Calculated properties

According to Stillinger-Weber (force field), CdZn4SSe4 in I-4m2 has a bulk modulus B_0 of 67 GPa.
According to GAM, SrSc2Te4 in P2/m has a bulk modulus B_0 of 29 GPa.
At the DFT (LDA) level, Ge3Si2C in P3m1 shows a bulk modulus B_0 of 100 GPa.
At the DFT-PBEsol level, Zn3Mg3Se5Te in P3m1 shows a bulk modulus B_0 of 52 GPa.
According to SevenNet-0 (machine-learned potential), BaMgInSn2 in I-4m2 has a bulk modulus B_0 of 33 GPa.
At the DFT-PBEsol level, IrCuAl2 in P-6m2 shows a bulk modulus B_0 of 163 GPa.
At the DFT-PBEsol level, In3Ga3N4As2 in P3m1 shows a bulk modulus B_0 of 102 GPa.
According to PET-OMAD-S (machine-learned potential), GeSi5 in Imm2 has a bulk modulus B_0 of 84 GPa.
At the DFT-PBEsol level, SrMgYWO6 in Cm shows a bulk modulus B_0 of 153 GPa.
At the DFT-HSE06 level, HgZn4S5 in I-4m2 shows a bulk modulus B_0 of 72 GPa.
According to DFT-HSE06, MgAuCuGa in F-43m has a bulk modulus B_0 of 96 GPa.
According to DFT-PBEsol, HfW4VN6 in P3m1 (remark: not the ground state; doubtful) has a bulk modulus B_0 of 358 GPa.
According to DFT (LDA), MnFe2In in Fm-3m (remark: not the ground state; doubtful) has a bulk modulus B_0 of 209 GPa.
According to PET-OMAD-S (machine-learned potential), BaMg3C4N8 in R-3m has a bulk modulus B_0 of 78 GPa.
At the HSE12s level, Ti3Rh in Fm-3m (remark: not the ground state) shows a bulk modulus B_0 of 158 GPa.
According to MACE-MPA-0+D3(BJ) (machine-learned potential), K2Ca2BiAs in P4mm has a bulk modulus B_0 of 27 GPa.